tetragonal RuZrCaSrO6 [I-4]; DFT-r2SCAN; density of electronic states g(E) within roughly 0.4 eV on either side of the Fermi level: 0.238 states/eV per atom; spin polarisation near the Fermi level: -99.43 %; maximum local spin moment: 1.126 Bohr magnetons
trigonal Hf3Se4Te2 [P-3m1], As on the Te site (As_Te), 1 of 8 replaced; PBE+D3(BJ); density of electronic states g(E) within roughly 0.4 eV on either side of the Fermi level: 0.216 states/eV per atom
monoclinic Si3CGe2 [Cm], B on the C site (B_C) (site 2 of 2), dopant: B, 25%; DFT-r2SCAN; density of electronic states g(E) within roughly 0.4 eV on either side of the Fermi level: 0.097 states/eV per atom
rhombohedral Ti2FeMnO6 [R3]; DFT-PBEsol (remark: not the ground state); density of electronic states g(E) within roughly 0.4 eV on either side of the Fermi level: 0.456 states/eV per atom; spin polarisation near the Fermi level: -57.57 %; maximum local spin moment: 3.799 Bohr magnetons